Calculated properties

Sr₆LiMgIn₄ [No. 12] | DFT-r2SCAN | lattice constant a 11.61 Å | lattice constant b 8.097 Å | lattice constant c 9.239 Å | density 4.094 g/cm³ | mean distance to the nearest neighbour 3.500 Å | β of the conventional cell 108.4 °
IrSiP [No. 31], biaxial ε∥ = +1.5%, (010) plane | mBEEF | energy relative to the unstrained cell 7.762 meV/atom | mean in-plane stress, positive in tension 5.557 GPa